- InGa₇ (space group I4/mmm): PBEsol (remark: doubtful: the cell and its end members may not have kept one structure) alloy formation energy referenced to the I4/mmm phases of indium and gallium 27.26 meV/atom